Simulation summary

tetragonal TaMo (P4/nmm), neutral vacancy on the molybdenum sublattice (V(Mo)) (14-fold site), 32 atoms per supercell by r2SCAN+rVV10 -> density of states within about 0.4 eV of the Fermi level 0.780 states/eV per atom
orthorhombic Hf2Zr4GaSb2 (Amm2) by HSE06 -> density of states within about 0.4 eV of the Fermi level 0.299 states/eV per atom, energy of mixing from Hf6GaSb2 and Zr6GaSb2 in the P-62m structure -28.32 meV/atom
Bi2Te3-type indium sesquitelluride (R-3m) by SCAN -> density of states within about 0.4 eV of the Fermi level 0.319 states/eV per atom
monoclinic Hf2Zr2Co2In5 (P2/m), neutral interstitial zirconium (Zr(i)), 33 atoms per supercell by r²SCAN -> density of states within about 0.4 eV of the Fermi level 0.510 states/eV per atom
La3RhPt2In3 (P31m), neutral In interstitial, 27-atom cell by r²SCAN (remark: doubtful: a label or description may not fit the structure that was computed) -> density of states within about 0.4 eV of the Fermi level 0.573 states/eV per atom
γ2-Mn5Al8, vanadium incorporated on the aluminum sublattice (next to 9 Al and 3 Mn), 1 out of 16 by r²SCAN (remark: doubtful: the cells may be in different spin or electronic states, so their differences needn't come from the stated change) -> density of states within about 0.4 eV of the Fermi level 0.499 states/eV per atom, spin polarisation near the Fermi level -21.13 %, net spin moment of the cell 20.46 μB, largest spin moment on one atom 3.572 μB
cubic LaPo (lanthanum polonide) (Fm-3m) by WC -> density of states within about 0.4 eV of the Fermi level 0.818 states/eV per atom
YSc2RhAl3Si2 (Amm2), neutral Rh vacancy, 36-atom cell by SCAN+rVV10 -> density of states within about 0.4 eV of the Fermi level 0.375 states/eV per atom
monoclinic Zr5Ti3Se8 (Cm) by PBEsol -> density of states within about 0.4 eV of the Fermi level 0.501 states/eV per atom
monoclinic In4Bi2SeS7 (Cm) by LDA -> density of states within about 0.4 eV of the Fermi level 0.256 states/eV per atom
hexagonal TaW3S2Se6 (P-6m2), neutral selenium antisite on the sulfur site (Se(S)), 48 atoms per supercell by rVV10 -> density of states within about 0.4 eV of the Fermi level 0.192 states/eV per atom
Co3Si (P63/mmc), W substituting for Co, 1 in 18 by HSE06 -> density of states within about 0.4 eV of the Fermi level 0.459 states/eV per atom